When Sc-substituted polar orthorhombic HfO2 with Sc on 6.25% of cation sites and 1.56% of the O sites vacant to compensate it (ε_biax = -1%, (111) film, one Hf30Sc2O63 SQS, monodomain, axes: 1 long, 3 along P (P = 0 in fluorite)) is calculated with PBEsol (remark: not checked against measurements), the out-of-plane d33,f of a substrate-clamped film is -1.77 pm/V. We ran r²SCAN+rVV10 on H2O adsorbed on a full inhibitor layer of acetic acid (bound by AcOH + OH* → C2H3O2* + H2O; 4.5 per nm²) on hydroxylated monoclinic ZrO2(-111) with 4.5 bridging OH nm⁻² (supercell area of 1.33 nm²) and found that its supercell dipole moment change due to adsorption, positive when the positive end points to the vacuum is 0.06 e Å, its zero-point energy correction to the adsorption energy is 0.12 eV and its ΔS_ads^harm at 250 °C, 1 bar is -151 J/(mol K). We ran PBEsol on the band of the Si-O stretch of OH bonded to Si (mixed with the motion of the slab's own bonds; bend of OH bonded to Si; one mode per cell) at the reacting site after the step O-H* + SiHCl3 → O-SiHCl2* + HCl on amorphous SiO2 surface with 4.1 OH groups per nm² (simulation cell of 1.5 nm²) (remark: not checked against measurements; one small patch, and a learned potential made the glass; the product may have lower forms; less sure, as it couples to atoms that were held) and found that its infrared intensity per cell for polarization perpendicular to the surface is 0.5 km/mol. When the gas-phase reaction GaCl2(OMe) → GaCl2 + OMe is calculated with a collision-limit estimate on r²SCAN-D4//PBE0-D3(BJ) (remark: not checked against measurements), the upper-limit estimate of log10(k_∞ / s⁻¹) at T = 200 °C is -17.9, the upper-limit estimate of log10(k_∞ / s⁻¹) at T = 300 °C is -11.5 and the upper-limit estimate of log10(k_∞ / s⁻¹) at T = 400 °C is -7.1. We ran HSE06 on r²SCAN geometries on an In atom (neighbours O at 2.12, 2.15, 2.19, 2.26 and 2.32 Å; nearest metal Zn at 3.04 Å; 2.18 Å from the defect) with the most spin in its sphere at an O vacancy (charge +1; the missing O was bonded to 2 In and 3 Zn; nearest metals Zn at 1.9 Å, In at 2.2 Å, Zn at 2.4 Å, Zn at 2.6 Å and In at 2.6 Å) in amorphous In-Zn oxide (In:Zn = 1:1) (remark: a learned potential made the glass; it may ionize in a larger cell; this form is never the stable one in HSE06) and found that its s contribution to the local spin moment in the PAW sphere is 0.069 electrons, its p component of the local spin magnetization in the PAW sphere is 0.050 electrons and its on-site d spin population (PAW sphere) is 0.010 electrons. We ran PBEsol ΔSCF on r²SCAN geometries on a native O interstitial in beta-gallium(III) oxide (charge 0, on the O site with 3 Ga at 1.84 to 1.94 Å, atom: O with 3 Ga at 1.84 to 1.92 Å, 2.5 Å from the defect) (remark: such values missed their lab check) and found that its O 1s BE shift referenced to the same crystallographic site in the pristine host is -0.22 eV and its O 1s BE shift referenced to the mean over O sites in the pristine host is -0.44 eV. When a PKA on the Si sublattice of silicon nitride (Si3N4) (structure: β-Si3N4, coordination: 4 N, cell: 182 atoms, temperature: 0 K, knock-on direction: approx. 3° off one of its bond axes heading toward that neighbor, angle from direction to a bonded neighbor: 3°, angle to c axis: 90°, impact parameter: 0.1 Å to N 1.7 Å ahead, recoil energy: 22.6 eV, one trajectory) is calculated with r²SCAN molecular dynamics, the potential energy increase ΔU with respect to the ideal lattice after 3.61 fs is 5.54 eV, the potential energy increase ΔU with respect to the ideal lattice after 5.45 fs is 10.22 eV, the potential energy increase ΔU with respect to the ideal lattice after 7.47 fs is 8.99 eV, the potential energy increase ΔU with respect to the ideal lattice after 10.97 fs is 9.01 eV, the potential energy increase ΔU with respect to the ideal lattice after 16.29 fs is 12.14 eV and the potential energy increase ΔU with respect to the ideal lattice after 24.18 fs is 13.38 eV. When Y substituting for Hf in ordered Hf0.5Zr0.5O2 in Pc, No. 7 (μ_tot(q = +1) = 2 μB, μ_tot(q = 0) = 1 μB, q = 0 in a metastable atomic configuration) is calculated with DD-r²SCAN (remark: the same atoms are lower as another defect; the host also self-traps holes; from an extrapolated curve; such barriers missed their lab check, and real ones can be far lower), the classical hole-capture energy barrier from the crossing of the configuration-coordinate curves, initial charge 0 is 0.01 eV and the Marcus-theory energy barrier to hole capture, initial charge 0 is 0.02 eV. When a Ga atom (bonded to 4 O; 3.33 Å from the defect) at an O vacancy holding one H (charge -1; as H on metal; the missing O was bonded to 2 Ga and 1 Zn; nearest metals Ga at 1.3 Å, Ga at 2.0 Å, Zn at 2.1 Å, Ga at 3.1 Å and Ga at 3.3 Å) in amorphous Ga-Zn-O with Ga:Zn = 2:1 is calculated with LAK on r²SCAN geometries (remark: such values missed their lab check; a learned potential made the glass; metals trap two of the electrons, and in HSE06 such forms are almost never as stable as charge +1), the C_Q(⁷¹Ga) is -17.5 MHz. When cyclo[CCHCH2CH2CHCHCHCH] adsorbed on Si-terminated IrSi(011) (axes b < a < c) is calculated with rev-vdW-DF2, the shortest C–Ir bond length between adsorbate and surface is 2.08 Å, the shortest C–Si bond length between adsorbate and surface is 1.90 Å and the longest carbon-carbon bond length in the adsorbate is 1.55 Å. We ran RPA on r²SCAN's orbitals on an extra Na atom in organosilicate glass (SiCOH) with two methyl groups to three Si (charge +1, mean over cells) (remark: not checked against measurements; the glass is a bond-switching model; from 1 of 4 cells) and found that its change in the 10 Å migration barrier from the lowest site, relative to r2SCAN is -0.02 eV. When an Al atom (bonded to 4 N at 1.85 to 2.13 Å; 2.0 Å from the defect's centre; 0.7 Å into the Al0.25Ga0.75N from the interface at the Ga face (0001) of GaN) at interstitial H (charge +1; 2.7 Å into the Al0.25Ga0.75N from the interface at the Ga face (0001) of GaN) in a stack of coherently strained Al0.25Ga0.75N on GaN(0001) is calculated with PBEsol ΔSCF on HSE06 geometries (remark: atoms' shifts narrowly missed their lab check; one small model of the interface; the alloy is an ordered stand-in; the frozen core made Al's shifts 12% off in test molecules), the Al 2p core-level shift (CLS) from the mean binding energy inside the Al0.25Ga0.75N in the absence of the defect is 0.93 eV, the Al 2p core-level shift in the initial-state approximation, relative to the average for atoms inside the Al0.25Ga0.75N in the absence of the defect is 0.99 eV and the Al 2p core-level shift due to final-state screening, measured from the interior average of the Al0.25Ga0.75N with the defect absent is -0.06 eV. When the reaction Ru(tmm)(CO)3(g) + AlCl3(g) + 1/2 H2(g) → RuAl(s) + 2 C2H2(g) + 3 CO(g) + 3 HCl(g) (tmm: trimethylenemethane) is calculated with r²SCAN+rVV10//rev-vdW-DF2 (remark: this method missed its lab check, putting depositions too far uphill), the E_elec(products) − E_elec(reactants) is 9.22 eV, the reaction free energy at 200 °C with each gas at 1 bar is 4.84 eV, the reaction free energy at 300 °C with each gas at 1 bar is 4.03 eV and the reaction free energy at 400 °C with each gas at 1 bar is 3.22 eV. We ran rev-vdW-DF2 on atomic Si adsorbed on Si-terminated Mo5Si3(110) and found that its Bader charge on the adsorbate (net) is 0.04 e, its ΔΦ_ads at an area of 1.01 nm² per adsorbate is -0.03 eV and its highest harmonic vibrational frequency of the adsorbate is 249 cm^-1. When the aqueous cleavage of the Ge-Ge bond of Ge(OH)3-GeH3 (a cluster model of germanium) by F⁻ (3 further explicit waters, etchant at 1 mol/L, associative path) is calculated with PBE0-D3(BJ)/SMD//B3LYP-D4 (remark: this method missed its lab check; the change with temperature is unreliable; ωB97M-V's barriers for Ge and SiGe are far above those from measured etch rates), the log10 of the per-bond transition state theory rate in s⁻¹ at 80 °C in 1 M etchant is -7.3. When substitutional Ge solute on the Ta site at a coherent (112) twin boundary in tantalum (Ta) in Im-3m, No. 229 (after a lateral shift from the ideal structure) is calculated with PBEsol on r²SCAN geometries (remark: not checked against measurements), the E_seg at the site nearest the fault plane, negative for binding is -0.166 eV. When a Ga atom (neighbours O at 1.81, 1.85 and 1.87 Å; H at 1.60 Å; nearest metal Zn at 2.84 Å; 1.6 Å from the defect) at an O vacancy holding one H (charge -1; as H on metal; the missing O was bonded to 2 In and 1 Ga; nearest metals Ga at 1.8 Å, In at 2.2 Å, Zn at 2.7 Å, Ga at 3.0 Å and In at 3.2 Å) in amorphous InGaZnO4 of low density (4.75 g/cm³) is calculated with HSE06 ΔSCF on r²SCAN geometries (remark: not checked against measurements; a learned potential made the glass; it may ionize in a larger cell; metals trap two of the electrons, and in HSE06 such forms are almost never as stable as charge +1; without the cell's charged background, about 0.2 eV higher per unit of positive charge), the E_B(Ga 2p) − ⟨E_B(Ga 2p, defect-free film)⟩ is -0.03 eV. When LuPdIn in P-62m, No. 189 is calculated with r2SCAN (remark: not checked against measurements), the Lu s contribution to the projected density of states at the Fermi level is 4 %, the Lu p-state weight in the summed PDOS at E_F is 2 %, the Lu d-orbital share of the PDOS at E_F is 46 %, the Pd s contribution to the projected density of states at the Fermi level is 1 %, the Pd p-state weight in the summed PDOS at E_F is 4 % and the Pd d-orbital share of the PDOS at E_F is 9 %. We ran rev-vdW-DF2 on Zr_ad on free-standing ML 2H-MoS2 (remark: such values missed their lab check) and found that its (+2/+1) defect level above the top of the valence band is 0.04 eV, its (+2/+1) defect level below the bottom of the conduction band is 1.69 eV and its (+2/+1) transition level referenced to vacuum is -6.12 eV. When gaseous Zr(OtBu) (name: (tert-butoxo)zirconium) is calculated with r²SCAN-D4//ωB97X-D3(BJ) (remark: not checked against measurements), the vertical ionization potential is 5.62 eV, the adiabatic ionization energy is 5.56 eV, the EA (vertical) is 0.40 eV, the electron affinity (adiabatic) is 0.51 eV and the vertical electron detachment energy of the anion is 0.62 eV. We ran ωB97M-V/SMD//B3LYP-D4 with no outer waters on the aqueous conversion of [In(NH3)4(H2O)2]³⁺ (octahedral, singlet) to [In(NH3)4(H2O)]³⁺ (trigonal bipyramidal, singlet) (H₂O(l) used to balance the equation) (remark: not checked against measurements) and found that its standard Gibbs free energy change at 25 °C is 21.8 kJ/mol. We ran LDA on Be-substituted polar orthorhombic Hf0.5Zr0.5O2 with Be on 9.38% of cation sites and 4.69% of the O sites vacant to compensate it (stress-free, Zr15Hf14Be3O61 SQS supercell, one configuration) (remark: not checked against measurements) and found that its Hill bulk modulus, B_H is 205 GPa and its shear modulus (Voigt–Reuss–Hill average) is 90 GPa. We ran PBEsol on HSE06 geometries on interstitial Hf in monoclinic HfO2 in P21/c (charge +3, spin 1/2, about C1 symmetry, nucleus: Hf with 7 O at 2.02 to 2.38 Å and 1 Hf at 2.56 Å, part of the defect and with the most spin) (remark: hardly checked against measurements for such a metal; the orbital term is left out, and may be large; the isotropic part lacks core polarization) and found that its A_iso(¹⁷⁷Hf) is 2.60 MHz and its dipolar ¹⁷⁷Hf hyperfine coupling constant T (A∥ = a_iso + 2T) is 14.4 MHz. When an Al vacancy in alpha-aluminum oxide in R-3c, No. 167 (charge +1, spin 1, about C1 symmetry, nucleus: Al with 6 O at 1.84 to 1.96 Å, 1.91 Å from the atom with the most spin) is calculated with PBEsol on HSE06 geometries (remark: the state is in doubt; the isotropic part lacks core polarization), the isotropic hyperfine parameter a for ²⁷Al is -8.00 MHz and the axial hyperfine coupling constant b of ²⁷Al with A∥ = a + 2b is 0.49 MHz. When Y-doped monoclinic Hf0.5Zr0.5O2 (P21/c) with Y on 12.5% of cation sites and charge-compensating vacancies on 3.12% of O sites (stress-free, Hf14Zr14Y4O62 SQS supercell, one configuration) is calculated with HSE06, the average clamped static dielectric constant is 17.8, the ε_min^S (static, smallest principal value) is 15.6, the intermediate principal low-frequency dielectric constant at constant strain, ionic plus electronic is 18.2 and the largest principal static relative permittivity ε^S is 19.7. When substitutional Au on the Ni site in amorphous Ni50Zr50 (averaged over sites) is calculated with RPBE on r²SCAN geometries (remark: the same calculation in r2SCAN missed its lab check; a learned potential made the glass; only 1 site gave a value; sites were chosen for an easy hop of the host's atom), the relative activation energy for vacancy hopping vs Ni (barrier difference less binding) is -0.08 eV. When the 102 O atoms in amorphous Ga-Zn-O with Ga:Zn = 5:1 (no defects, quench #2) is calculated with LAK on r²SCAN geometries (remark: such values missed their lab check; a learned potential made the glass), the average absolute nuclear quadrupole coupling constant C_Q of ¹⁷O across all sites is 4.58 MHz, the site-averaged magnitude of the ¹⁷O NMR quadrupolar coupling C_Q (3 sites with 2 metal atoms in the first coordination shell) is 4.78 MHz, the site-averaged magnitude of the ¹⁷O NMR quadrupolar coupling C_Q (89 sites with 3 metal atoms in the first coordination shell) is 4.78 MHz and the site-averaged magnitude of the ¹⁷O NMR quadrupolar coupling C_Q (10 sites with 4 metal atoms in the first coordination shell) is 2.81 MHz. We ran RPBE//rev-vdW-DF2 on the reaction Ir(MeCp)(chd)(g) + 9/2 CH3CH2OH(g) → Ir(s) + 9/2 CH3CHO(g) + 6 C2H4(g) (chd: 1,3-cyclohexadiene) (remark: this method missed its lab check, putting depositions too far uphill) and found that its E_elec(products) − E_elec(reactants) is 3.01 eV, its reaction free energy at 200 °C with each gas at 1 bar is -1.93 eV, its reaction free energy at 300 °C with each gas at 1 bar is -2.81 eV and its reaction free energy at 400 °C with each gas at 1 bar is -3.69 eV. We ran B3LYP-D4/C-PCM on the first intermediate in the aqueous cleavage of the Si-N bond of Si(NH2)3-NHSiH3 (a cluster model of silicon nitride) by HF2⁻ with NH4⁺ (3 further explicit waters, etchant at 1 mol/L, its parts already together, associative path; at this point: adduct) and found that its r(Si–N_leaving) is 1.740 Å, its new Si–F bond length is 1.734 Å and its new bond–leaving group bond angle is 90 °. We ran PBEsol on intergranular diffusion of chlorine along the Σ3(111)[1-10] symmetrical tilt boundary of bcc tungsten (remark: the same calculation in r2SCAN missed its lab check) and found that its diffusion activation energy along [1-10], including any defect formation is 1.80 eV, its diffusion activation energy along [11-2], including any defect formation is 1.80 eV, its activation energy difference relative to bulk diffusion, along the easiest direction is -2.22 eV and its segregation-corrected activation energy difference, Q_gb + E_seg − Q_bulk (easiest direction) is -4.39 eV. We ran scalar-relativistic r²SCAN on an isolated pair of neutral N and Ir atoms (lowest electronic state found, relative to the separate atoms) (remark: not checked against measurements; lacks spin-orbit coupling, which matters here) and found that its two-body interaction energy at 0.8 Å separation is 134.6 eV, its two-body interaction energy at 0.9 Å separation is 73.41 eV, its two-body interaction energy at 1 Å separation is 38.59 eV, its two-body interaction energy at 1.1 Å separation is 18.32 eV, its two-body interaction energy at 1.2 Å separation is 6.492 eV and its two-body interaction energy at 1.3 Å separation is -0.221 eV. When the reaction RhCl(PF3)2* + AlH3* → Rh(PF3)2* + AlH3Cl* on Rh(111) is calculated with optB88-vdW//rev-vdW-DF2 (remark: this method puts whole depositions too far uphill), the reaction energy with each species adsorbed separately is -0.64 eV.